At the PW91 level, ordered CoGe0.4Si0.6 (space group P4/mmm) (under biaxial strain of +1% in the (001) plane) shows a magnetization M of 0.3 μB/atom.